Calculated properties

[r2SCAN+rVV10] glassy (HfO₂)₀.₇₇₅(Ga₂O₃)₀.₁₅₆(ZrO₂)₀.₀₆₉ (remark: a learned potential made the glass): vibrational specific heat (harmonic, T = 500 K) = 0.367 J/g·K, vibrational specific heat (harmonic, T = 600 K) = 0.379 J/g·K